1. LiNi₄Al₃ in P4/mmm: r²SCAN unscreened plasma energy of free electrons 6.14 eV, lowest plasmon 16.65 eV, plasmonic quality −ε1/ε2 at 633 nm 0.47, sunlight absorbed by an opaque piece 37 %, daylight through a 10 nm film 40 %, width of hyperbolic range 0.00 eV
2. SrCaAgGa in Amm2: r²SCAN width of hyperbolic range 0.00 eV, mean interband ε2 from 800 to 2500 nm 27
3. TlLuBeF₆ in P2₁/m: HSE theoretical band gap 6.65 eV
4. Ba3Bi2F in Cmcm: r2SCAN+rVV10 elastic constant (C44) 14.3 GPa, elastic constant (C55) 16.5 GPa, elastic constant (C66) 28.7 GPa
5. DyFe₃(BO₃)₄ in P3₁21: HSE (remark: 4f moments left out) sizes of the largest moments within atomic spheres (Fe) 4.08 μB [measured: ordered moment = 4.5 μB (for Fe, low temperature, neutron diffraction)]
6. cubic holmium(III) oxide: r²SCAN bulk modulus 159 GPa [measured: bulk modulus = 134 GPa (293 K)]
7. YSc₄Sb₅ in Immm: r2SCAN+rVV10 colour CIELAB (L*) 72, colour CIELAB (a*) 1, colour CIELAB (b*) 0.00, colour CIELAB (C*) 1
8. Na₃Mn₂CrTe₆ in C2/m: HSE theoretical gap of one spin 2.06 eV